When Mg2ZnCd3Se2Te4 (C2) is calculated with PET-OMat-S (machine-learned potential), the bulk elastic modulus is 38 GPa.

We ran GGA-PBEsol on In$_5$GaAs$_2$Sb$_4$ (P3m1) and found that its bulk elastic modulus is 46 GPa.